Computed values

At the r2SCAN on HSE06 geometries level, substitutional Tc on the Zr site (Tc_Zr) in monoclinic O2Zr (space group P21/c) (charge +2, spin 1/2, about C1 symmetry, nucleus: O with 1 Tc at 1.81 Å and 2 Zr at 2.27 to 2.28 Å, 1.81 Å from the atom with the most spin) shows a ¹⁷O C_Q of 5.03 MHz and a Voronoi spin population of the atom of 0.040 electrons.
According to PBEsol on HSE06 geometries, an interstitial Li atom neighboring substitutional Sc on the Hf site (Li_i–Sc_Hf) in monoclinic HfO2 (charge +1, spin 1/2, about C1 symmetry, nucleus: O with 3 Hf at 2.04 to 2.16 Å, 2.73 Å from the atom with the most spin) (remark: the sign means little, as η is near 1) has a ¹⁷O C_Q of 1.10 MHz.
According to r2SCAN on HSE06 geometries, substitutional Hf on the Al site neighboring substitutional Hf on the Al site (Hf_Al–Hf_Al) in alpha-Al2O3 (space group R-3c) (charge +1, spin 1/2, about D3 symmetry, nucleus: O with 4 Al at 1.87 to 1.98 Å, 3.59 Å from the atom with the most spin, mean of 3 alike) has a ¹⁷O C_Q of 2.23 MHz and a Voronoi spin population of the atom of 0.000 electrons.